{"compound": "In2AlPAs2", "space_group": "I-4m2, No. 119", "method": "DFT-r2SCAN", "lattice constant a [Å]": 4.164, "lattice constant c [Å]": 17.69}
{"compound": "Sr3ScTa2O9", "space_group": "P-3m1, No. 164", "system": "Sr-site K (site 2 of 2), 1 in 6", "method": "DFT-r2SCAN", "lattice constant a [Å]": 5.709, "lattice constant c [Å]": 7.008, "mean distance from the doped site to its 12 nearest neighbours [Å]": 2.897, "change in volume per atom [%]": -0.186}
{"compound": "GeSi12C", "space_group": "R3m, No. 160", "method": "DFT-r2SCAN", "lattice constant a [Å]": 3.766, "lattice constant c [Å]": 64.78}
{"compound": "L12 Ni3Sn", "system": "Ni-site Be, 1 in 24", "method": "DFT-r2SCAN", "lattice constant a [Å]": 3.685, "mean distance from the doped site to its 12 nearest neighbours [Å]": 2.581, "change in volume per atom [%]": -0.268}
{"compound": "Zr4GaC2P", "space_group": "P-6m2, No. 187", "system": "Zr-site Hf (site 2 of 2), 6.25% Hf", "method": "DFT-r2SCAN", "lattice constant a [Å]": 3.404, "lattice constant c [Å]": 13.07, "mean distance from the doped site to its 3 nearest neighbours [Å]": 2.279, "change in volume per atom [%]": -0.241}
{"compound": "YSi3", "space_group": "I4/mmm, No. 139", "system": "Y-site Ta (site 1 of 2), 1 in 8", "method": "DFT-PBEsol", "lattice constant a [Å]": 7.160, "lattice constant c [Å]": 10.46, "mean distance from the doped site to its 12 nearest neighbours [Å]": 2.828, "change in volume per atom [%]": -2.133}
{"compound": "BaRh2Si2", "space_group": "P21/c", "system": "Co substituting for Rh (site 2 of 2), 6.25% Co", "method": "DFT-r2SCAN", "lattice constant a [Å]": 7.909, "lattice constant b [Å]": 6.696, "lattice constant c [Å]": 7.662, "mean distance from the doped site to its 4 nearest neighbours [Å]": 2.260, "change in volume per atom [%]": -0.799}
{"compound": "Ga5AlP4Sb2", "space_group": "Pmm2, No. 25", "system": "Sb-site Te, 1 in 8", "method": "DFT-r2SCAN", "lattice constant a [Å]": 4.012, "lattice constant b [Å]": 12.15, "lattice constant c [Å]": 5.647, "mean distance from the doped site to its 4 nearest neighbours [Å]": 2.687, "change in volume per atom [%]": 0.169}
{"compound": "Ta3WS6Te2", "space_group": "P1", "system": "P substituting for S (next to 2 Ta and 1 W), 1 in 24", "method": "rVV10", "lattice constant a [Å]": 3.371, "lattice constant b [Å]": 5.907, "lattice constant c [Å]": 13.53, "mean distance from the doped site to its 3 nearest neighbours [Å]": 2.478, "change in volume per atom [%]": -0.336}
{"compound": "Ta2VO6", "space_group": "C2/m, No. 12", "system": "O-site F (next to 1 Ta), 1 in 24", "method": "DFT-HSE06", "lattice constant a [Å]": 9.971, "lattice constant b [Å]": 3.748, "lattice constant c [Å]": 6.835, "mean distance from the doped site to its nearest neighbour [Å]": 2.060, "change in volume per atom [%]": 0.659}
{"compound": "SrMn2Sb2", "space_group": "P-3m1, No. 164", "system": "Sb-site Sn, 1 in 12", "method": "DFT-r2SCAN", "lattice constant a [Å]": 4.565, "lattice constant c [Å]": 7.811, "mean distance from the doped site to its 4 nearest neighbours [Å]": 2.753, "change in volume per atom [%]": -0.247}
{"compound": "Ga2Al4AsSb5", "space_group": "P3m1", "system": "Si substituting for Al (site 2 of 4), 1 in 16", "method": "DFT-r2SCAN", "lattice constant a [Å]": 4.311, "lattice constant c [Å]": 21.01, "mean distance from the doped site to its 4 nearest neighbours [Å]": 2.635, "change in volume per atom [%]": 0.162}
{"compound": "Sn5Ge8Si", "space_group": "Imm2, No. 44", "method": "DFT-r2SCAN", "lattice constant a [Å]": 4.216, "lattice constant b [Å]": 4.229, "lattice constant c [Å]": 42.08}
{"compound": "Cs2TeCl4Br2", "space_group": "I4/mmm, No. 139", "method": "DFT-HSE06", "lattice constant a [Å]": 7.774, "lattice constant c [Å]": 10.77, "density [g/cm³]": 3.545, "mean distance to the nearest neighbour [Å]": 2.871, "shortest distance between two atoms [Å]": 2.544}
{"compound": "Sn3Si4Ge7", "space_group": "Imm2, No. 44", "system": "Si-site Al (site 4 of 4), 1 in 8", "method": "DFT-r2SCAN", "lattice constant a [Å]": 4.085, "lattice constant b [Å]": 4.094, "lattice constant c [Å]": 40.95, "mean distance from the doped site to its 4 nearest neighbours [Å]": 2.481, "change in volume per atom [%]": 0.748}
{"compound": "AuCu14Al", "space_group": "Amm2", "method": "DFT-r2SCAN", "lattice constant a [Å]": 8.388, "lattice constant b [Å]": 5.140, "lattice constant c [Å]": 8.940}